Ru2Si3 in P-3m1 by AM05 → E_f -0.49 eV atom⁻¹
Co3Au7 in C2/m by AM05 (remark: doubtful: it includes the strain energy of another functional's geometry) → E_f 0.26 eV atom⁻¹
Ag3AsS4 in Pmn2_1 by PBEsol+D3 (remark: doubtful: it includes the strain energy of another functional's geometry) → E_f -0.11 eV atom⁻¹
Zn3STe2 in Imm2 by r2SCAN → E_f -0.67 eV atom⁻¹
V2Ir3Zn in P4/mmm by PBEsol → E_f -0.44 eV atom⁻¹
Pt4NiCu5 in C2/m by LDA (remark: doubtful: it includes the strain energy of another functional's geometry) → E_f -0.07 eV atom⁻¹
Mn2Fe5Pt3 in P2/m by MACE-MPA-0 (machine-learned potential) → E_f -0.08 eV atom⁻¹
Ga3B4As4Sb3 in R3m by MACE-MPA-0 (machine-learned potential) → E_f 0.17 eV atom⁻¹
Hf3Pt2NiSi3 in P3m1 by PET-OMat-S (machine-learned potential) → E_f -0.92 eV atom⁻¹
Ge3SeTe2 in Pmmn by r2SCAN → E_f -0.04 eV atom⁻¹
TiSiSe in P4/nmm by r2SCAN (remark: doubtful: it relaxed to a cell whose proportions differ from the given one's by over 8%) → E_f -0.94 eV atom⁻¹
Ba5Hf4Te13 in I4/mmm by LDA (remark: doubtful: it includes the strain energy of another functional's geometry) → E_f -1.15 eV atom⁻¹
Zr4Ti2WBi in Amm2 by r²SCAN+SOC → E_f 0.03 eV atom⁻¹
La2NiGa10 in I4/mmm by PBEsol → E_f -0.52 eV atom⁻¹
SnPb3S2SeTe in I4mm by revTPSS (remark: doubtful: it includes the strain energy of another functional's geometry) → E_f -0.46 eV atom⁻¹
CuZnSi2O6 in P3m1 by LDA (remark: doubtful: it includes the strain energy of another functional's geometry) → E_f -1.79 eV atom⁻¹
ordered TiGa0.5Al1.5 in R-3m by PBEsol → E_f -0.35 eV atom⁻¹
CuAlO2 in R3m by vdW-DF2 (remark: doubtful: it relaxed to a cell whose proportions differ from the given one's by over 8%) → E_f -2.04 eV atom⁻¹
Mg2GaVO6 in R3 by RPA@r²SCAN (remark: doubtful: it includes the strain energy of another functional's geometry) → E_f -2.56 eV atom⁻¹
AgCu8 in I4/mmm by PBEsol → E_f 0.04 eV atom⁻¹
HfCo3Si4 in Pm by PBEsol → E_f -0.50 eV atom⁻¹
ordered Ga0.875Al0.125P0.5As0.5 in R3m by SevenNet-l3i5 (machine-learned potential) → E_f -0.40 eV atom⁻¹
Ca4AgPd3Zn2 in C2 by r2SCAN → E_f -0.60 eV atom⁻¹
In5Al3As5Sb3 in R3m by PBEsol → E_f -0.16 eV atom⁻¹